First-principles data

Calculations on a cubic CdS(110)/tetragonal AlInAs2(100) [zincblende (110)] junction with HSE06 (remark: not checked against measurements) yield a valence band offset of CdS with respect to AlInAs2 of -1.40 eV and a conduction band offset of CdS with respect to AlInAs2 of -0.71 eV.

With r2SCAN+rVV10 with HSE06 band edges, we obtain for a hexagonal BaTiSi3O9(0001)/rhombohedral Bi2Te2Se(0001) junction a valence band offset of BaTiSi3O9 with respect to Bi2Te2Se of -2.69 eV.